DFT results

a rocksalt MgO/BeO (001) superlattice (1:1 cation layers per repeat, no external stress) was studied in r2SCAN+rVV10 (remark: not checked against measurements; the rock-salt cell is probably only metastable), where its energy relative to 0.5 rock-salt MgO + 0.5 wurtzite BeO equals 483.3 meV per formula unit.